| crystal | space group | case | method | remark | dissolution energy of Nb with elemental bulk Nb and Si as reference states [eV] |
|---|---|---|---|---|---|
| orthorhombic titanium disilicide | Fddd, no. 70 | Nb_Si | RPBE on r2SCAN geometries | not checked against measurements | 1.41 |